DFT results

With optB88-vdW, we obtain for CuWS$_{4}$ (copper tungsten sulfide) in P2/c, No. 13 (at a pressure of 2 GPa) a density of states within about 0.4 eV of the Fermi level of 0.490 states/eV per atom.